DFT results

[PET-OMat-S (machine-learned potential)] YLaAgCu (F-43m, #216): polycrystalline longitudinal elastic wave velocity vl = 3.455 km/s, transverse wave speed cT in a polycrystalline solid = 1.534 km/s, Debye temperature (elastic) = 177.2 K
[rVV10] ZnSb2Te (R3m): mean atomic volume = 33 Å^3/atom